[HSE06 hybrid DFT] interfacial Si dangling bond with two Si and one Ge neighbours at HfO₂/SiO₂ on Si₀.₅Ge₀.₅(001) coherently strained to Si, 0.6-Å depth in Si₀.₅Ge₀.₅ relative to interface 4, where the lower (001) face of Si₀.₅Ge₀.₅ meets SiO₂ (remark: one site in one model; one charge is only metastable; this method failed its lab check on Si and SiC): defect transition level (+1/0) above EV of Si₀.₅Ge₀.₅ = -0.37 eV
[ωB97M-V//ωB97X-D3(BJ)] dissociative electron capture by gaseous CaBr₂ to give CaBr + Br⁻ (remark: not checked against measurements): thermodynamic threshold (T = 0 K) = 1.14 eV
[transition-state theory on r2SCAN+rVV10] amorphous hydrogenated silicon carbonitride (a-SiCN:H) containing 39 at.% hydrogen (Si₃₆N₂₂C₂₈H₅₄ model), one triplet O2 molecule, at the bottleneck window of one cell, a ring made up of 12 Si, 5 C and 7 N, centered 1.47 Å from the nearest atom of the guest-free glass, shortest contact r(O···H) = 2.00 Å (remark: not checked against measurements; the glass is a bond-switching model; the search can miss sites where the gas takes an electron or reacts; uncertain by an order of magnitude or more; a real film may be far more permeable): log₁₀ gas permeability in mol·m/(m²·s·Pa), that cell, dilute limit, 25 °C = -34.1, log₁₀ gas permeability in mol·m/(m²·s·Pa), that cell, dilute limit, 200 °C = -27.2, log₁₀ gas permeability in mol·m/(m²·s·Pa), that cell, dilute limit, 400 °C = -23.6
[LC-ωPBE-D3(BJ)/SMD//B3LYP-D4] the aqueous cleavage of the Si-O bond of Si(OH)2F-OSiH3 (a cluster model of SiO2) by acid hydrolysis with H3O⁺, 4 further explicit waters, etchant at 1 mol/L, associative path (remark: this method missed its lab check; the change with temperature is unreliable; probably too high, as the hydronium must stay beside the bond): base-10 logarithm of the per-bond Eyring rate in s⁻¹ at 80 °C and an etchant concentration of 1 mol L⁻¹ = 0.5, base-10 logarithm of the per-bond Eyring rate in s⁻¹ at 160 °C and an etchant concentration of 1 mol L⁻¹ = 0.7